Simulation summary

r2SCAN with spin–orbit coupling predicts that holes in AgBiOS (P4/nmm) (remark: The undoped crystal's own electrons and holes change the coefficient by 10 μV/K or more up to 10¹⁸ per cm³ at 600 K and up to 10¹⁹ at 900 K, and the second set's often at heavier doping and lower temperature too. Those values, of which some even have their sign reversed, hang on the gap, and on giving electrons and holes the same relaxation time. r2SCAN usually makes a gap too narrow. HSE06 gives these bands a gap of 1.12 eV) has a Seebeck coefficient at 300 K (doping 1e+18 per cm³) of 582 μV/K, a Seebeck coefficient at 300 K (doping 1e+19 per cm³) of 385 μV/K, a Seebeck coefficient at 300 K (doping 1e+20 per cm³) of 198 μV/K and a Seebeck coefficient at 300 K (doping 1e+21 per cm³) of 70 μV/K.

r2SCAN with spin–orbit coupling gives negative charge carriers (e⁻) in BiFS2Sr (No. 129) (remark: The undoped crystal's own electrons and holes change the coefficient by 10 μV/K or more up to 10¹⁸ per cm³ at 600 K and up to 10¹⁹ at 900 K, and the second set's often at heavier doping and lower temperature too. Those values hang on the gap, and on giving electrons and holes the same relaxation time. r2SCAN usually makes a gap too narrow. HSE06 gives these bands a gap of 0.70 eV) a Seebeck coefficient at 300 K (doping 1e+18 per cm³) of -473 μV/K, a Seebeck coefficient at 300 K (doping 1e+19 per cm³) of -275 μV/K, a Seebeck coefficient at 300 K (doping 1e+20 per cm³) of -91 μV/K and a Seebeck coefficient at 300 K (doping 1e+21 per cm³) of -18 μV/K.

r2SCAN with spin–orbit coupling predicts that negative charge carriers (e⁻) in OSb2Te2 (No. 12) (remark: The undoped crystal's own electrons and holes change the coefficient by 10 μV/K or more up to 10¹⁹ per cm³ at 300 K, up to 10²⁰ at 600 K and up to 10²⁰ at 900 K, and the second set's often at heavier doping and lower temperature too. Those values hang on the gap, and on giving electrons and holes the same relaxation time. r2SCAN usually makes a gap too narrow. HSE06 gives these bands a gap of 0.35 eV) has a Seebeck coefficient at 300 K (doping 1e+18 per cm³) of -248 μV/K, a Seebeck coefficient at 300 K (doping 1e+19 per cm³) of -306 μV/K, a Seebeck coefficient at 300 K (doping 1e+20 per cm³) of -130 μV/K and a Seebeck coefficient at 300 K (doping 1e+21 per cm³) of -12 μV/K.

r2SCAN with spin–orbit coupling gives negative charge carriers (e⁻) in Zn2SiO4 (zinc orthosilicate) (No. 121) a Seebeck coefficient at 300 K (doping 1e+18 per cm³) of -366 μV/K, a Seebeck coefficient at 300 K (doping 1e+19 per cm³) of -180 μV/K and a Seebeck coefficient at 300 K (doping 1e+20 per cm³) of -52 μV/K.

HSE06 with spin–orbit coupling gives negative charge carriers (e⁻) in cobalt palladium phosphide CoPdP (No. 129) a Seebeck coefficient at 300 K (doping 1e+18 per cm³) of -10 μV/K, a Seebeck coefficient at 300 K (doping 1e+19 per cm³) of -10 μV/K, a Seebeck coefficient at 300 K (doping 1e+20 per cm³) of -10 μV/K and a Seebeck coefficient at 300 K (doping 1e+21 per cm³) of -10 μV/K.

HSE06 with spin–orbit coupling predicts that negative charge carriers (e⁻) in lanthanum bismuth oxide LaBiO3 (No. 62) has a Seebeck coefficient at 300 K (doping 1e+18 per cm³) of -698 μV/K, a Seebeck coefficient at 300 K (doping 1e+19 per cm³) of -500 μV/K, a Seebeck coefficient at 300 K (doping 1e+20 per cm³) of -304 μV/K and a Seebeck coefficient at 300 K (doping 1e+21 per cm³) of -125 μV/K.

r2SCAN with spin–orbit coupling gives electrons in cotunnite-type CaH2 (Pnma) a Seebeck coefficient at 300 K (doping 1e+18 per cm³) of -580 μV/K, a Seebeck coefficient at 300 K (doping 1e+19 per cm³) of -383 μV/K, a Seebeck coefficient at 300 K (doping 1e+20 per cm³) of -195 μV/K and a Seebeck coefficient at 300 K (doping 1e+21 per cm³) of -61 μV/K.

HSE06 with spin–orbit coupling gives negative charge carriers (e⁻) in CsLiSO4 (lithium caesium sulphate) (No. 62) a Seebeck coefficient at 300 K (doping 1e+18 per cm³) of -405 μV/K, a Seebeck coefficient at 300 K (doping 1e+19 per cm³) of -214 μV/K and a Seebeck coefficient at 300 K (doping 1e+20 per cm³) of -67 μV/K.